Computed values

monoclinic hafnium(IV) oxide, complex formed by a Ti-for-Hf substitution and a Si-for-Hf substitution, charge -1, spin 1/2, about C1 symmetry, nucleus: Ti with 7 O at 2.01 to 2.33 Å and 1 Si at 2.83 Å, part of the defect and with the most spin | r²SCAN on HSE06 geometries (remark: transition-metal guests' couplings missed their lab check; much of the isotropic part may be the PAW potential's error; the orbital term is left out, and may be large; in a test radical the isotropic part was over 25% off the all-electron value) | ⁴⁷Ti Fermi contact term a_iso 25.6 MHz
anatase (titanium(IV) oxide), Co-for-Ti substitution, charge 0, spin 1/2, about C2v symmetry, nucleus: Ti with 6 O at 1.92 to 2.00 Å, 3.03 Å from the atom with the most spin, mean of 2 alike | DD-PBE0 on HSE06 geometries (remark: hardly checked against measurements for such a metal; a lower, rearranged state exists) | ⁴⁷Ti Fermi contact term a_iso -2.87 MHz | ⁴⁷Ti anisotropic hyperfine coupling b (A∥ = a + 2b) -0.34 MHz
wurtzite AlN [P63mc], Hf on Al's site next to Ti on Al's site, charge 0, spin 1, about C1 symmetry, nucleus: Ti with 4 N at 1.99 to 2.11 Å, part of the defect and with the most spin | PBEsol on HSE06 geometries (remark: transition-metal guests' couplings missed their lab check; much of the isotropic part may be the PAW potential's error; the orbital term is left out, and may be large) | ⁴⁷Ti Fermi contact term a_iso 8.70 MHz